{"formula": "Y2ZnGeN4", "sg": "I-42m, #121", "xc": "PET-OMat-S (machine-learned potential)", "bulk modulus [GPa]": 112}
{"formula": "V3FeAl2C2", "sg": "P3m1", "case": "-2% biaxial strain in the (0001) plane", "xc": "PBEsol+DMFT", "largest lasting moment of a d shell in the paramagnet [μB]": 0.884, "largest instantaneous moment of a d shell [μB]": 1.883, "mass enhancement of the quasiparticles": 1.784}
{"formula": "FeCuBa2O3S", "sg": "P4/nmm, #129", "xc": "DFT (r2SCAN)", "reflectance at 589 nm [%]": 20.35, "refractive index at 589 nm": 2.635, "extinction coefficient at 589 nm": 0.140, "refractive index at 193 nm": 2.034, "extinction coefficient at 193 nm": 0.905}
{"formula": "K3AlF6", "sg": "R-3", "xc": "G0W0+BSE", "binding energy of the lowest direct exciton [eV]": 1.800, "energy of the lowest bright exciton [eV]": 9.049, "refractive index at 589 nm with excitons": 1.395, "experiment": "K3AlF6 (I41/a): refractive index 1.377 (at 589 nm)"}
{"formula": "Au5CdP", "sg": "P4/mmm, #123", "xc": "DFT (r2SCAN)", "bulk modulus [GPa]": 123}
{"formula": "BeHg3S4", "sg": "Amm2, #38", "xc": "B1WC", "calculated smallest direct gap [eV]": 1.157}
{"formula": "Mo5W4Nb", "sg": "P4/mmm, #123", "case": "uniaxially strained by +2% along [001], zero transverse strain", "xc": "DFT (PBEsol)", "density of states within about 0.2 eV of the Fermi level [states/eV per atom]": 0.615, "uniaxial stress, positive in tension [GPa]": 9.677}
{"formula": "Ba3Mg2Cu2Bi4", "sg": "P-3m1", "case": "-1% biaxial strain in the (0001) plane", "xc": "hybrid DFT (HSE06)", "calculated smallest direct gap [eV]": 0.550}
{"formula": "Hf6NO", "sg": "R-3, #148", "case": "at 1.5 GPa", "xc": "DFT (PBEsol)", "volume [Å³/atom]": 16.7}
{"formula": "La3MgS", "sg": "Pmmm, #47", "xc": "DFT (r2SCAN)", "formation energy [eV/atom]": -0.86}
{"formula": "ZnCo2Sc3", "sg": "P4/mmm, #123", "xc": "DFT (PBEsol)", "elastic Debye temperature [K]": 400.1}
{"formula": "InLaRb2Te4", "sg": "P2/m, #10", "xc": "DFT (PBEsol)", "shear modulus (Hill average) [GPa]": 12.40, "Young's modulus (Hill average) [GPa]": 32.28, "Poisson's ratio (Hill average)": 0.302, "longitudinal speed of sound in a polycrystal [km/s]": 2.907, "transverse speed of sound in a polycrystal [km/s]": 1.550, "elastic Debye temperature [K]": 153.9}
{"formula": "RuV5Ge2", "sg": "P-4m2, #115", "xc": "r2SCAN+SOC", "volume [Å³/atom]": 13.2}
{"formula": "C6H4BCl3N2Se", "sg": "C2/m", "case": "at 6 GPa", "xc": "HSE06+D3(BJ)", "mean electron effective mass [m_e]": 2.03}
{"formula": "SnH2F2", "sg": "C2/c, #15", "case": "at 2 GPa", "xc": "rev-vdW-DF2", "remark": "doubtful: it relaxed to a cell whose proportions differ from the given one's by over 8%", "volume [Å³/atom]": 11.4}
{"formula": "CBrAs", "sg": "R3m, #160", "case": "biaxial ε∥ = -1.5%, (0001) plane", "xc": "r2SCAN+D3(BJ)", "volume [Å³/atom]": 28.9}